Computed values

| Crystal | Case | Method | Remark | Result |
|---|---|---|---|---|
| amorphous Al2O3 with 7.2 OH per nm² | N atom (bonded to 2 H and C, and to Al of the surface) of intact adsorbed BuNH2, coverage 0.90 per nm² | HSE06 ΔSCF on r²SCAN+rVV10 geometries | one small patch, and a learned potential made the glass; the surface is metastable, as it has a lower form | binding energy E_b of the nitrogen 1s level with respect to the vacuum level of the surface without adsorbates (calibrated to one measured line) 406.09 eV |
| additional germanium atom in the amorphous InGaZnO4 matrix | Fermi level at mid-gap | r²SCAN+rVV10 on r²SCAN geometries | not checked against measurements; a learned potential made the glass; the cell was lower at charge +3, which isn't counted | most stable charge state 4 e |
| amorphous multicomponent oxide with In, Ga and Zn cations in a mole ratio of 3:1:2 | O atom (bonded to 4 In at 2.11 to 2.30 Å), defect-free, quenched sample 5 | HSE06 on r²SCAN geometries | such values missed their lab check; a learned potential made the glass | ¹⁷O QCC (C_Q) -3.13 MHz |
| L12 YPt3 | r2SCAN structure | LAK + Boltzmann transport with a constant mean free path | the same calculation in r2SCAN missed its lab check | normal Hall coefficient at 295 K (low field, negative for n-type conduction) 3.01 ×10⁻¹⁰ m³/C |